Computed values

We ran MS0 on BaSrZnLaTe$_{4}$ (P2/m, monoclinic) and found that its DOS near E$_{F}$ (about ±0.2 eV) is 0.528 states/eV per atom.
When BaInAlO4 (I4mm) is calculated with DFT (r2SCAN) (remark: without LO-TO splitting), the top zone-centre optical mode is 786 cm-1.